Within r²SCAN, Tl2AgAl3F12 (space group R-3m) is found to have a field gradient Vzz (Tl) of -9.41 ×10²¹ V/m², a field gradient's asymmetry (Tl) of 0.00, a field gradient Vzz (Ag) of 5.03 ×10²¹ V/m², a field gradient's asymmetry (Ag) of 0.00, a field gradient Vzz (Al) of -2.21 ×10²¹ V/m² and a field gradient's asymmetry (Al) of 0.11.

Within r²SCAN, Rb3NaZn2F9 (space group P-3m1) is found to have a field gradient Vzz (Na) of -0.43 ×10²¹ V/m², a field gradient's asymmetry (Na) of 0.00, a quadrupole coupling size (Na) of 1.07 MHz, a highest NQR line (Na) of 0.535 MHz, a field gradient Vzz (Zn) of 0.87 ×10²¹ V/m² and a field gradient's asymmetry (Zn) of 0.00.